Calculated properties

Crystal  Case  Theory  Remark  Result
Si(100)-(2×1) with 0.5 ML OH and 0.5 ML H, one of each per dimer, every OH on the same side of the dimer row  reaction O-H* + GaMe3 → O-GaMe2* + CH4 (first ligand exchange), 1.18 nm² cell  HSE06-D3(BJ)//r2SCAN+rVV10  not checked against measurements; includes a rearrangement after desorption  desorption energy of the gaseous product -0.10 eV
Cu₂O(100) with 5.6×10¹⁴ cm⁻² bridging OH (copper native oxide model)  reaction [C4H9S]* + MoCl5 → Cl* + [C4H9S]MoCl4 at a full inhibitor layer of butanethiol (bound by BuSH + OH* → C4H9S* + H2O; 5.6 per nm²), 1.43 nm² cell, gas at 10 Pa  transition-state theory on optB88-vdW//r2SCAN+rVV10  not checked against measurements; a higher saddle may lie on the way; a surface atom is drawn up, over an unknown barrier; from a constrained structure, not a true saddle; includes a rearrangement of the surface; the adsorbed precursor is ionized, so this holds only at about one per cell; the top may be a constrained point on the way into the layer; with estimated vibrations  activation energy for reaction out of the adsorbed state from the Arrhenius equation at 400 °C 3.09 eV; log10[k(400 °C)/s⁻¹] for the adsorbed precursor state reacting -10.3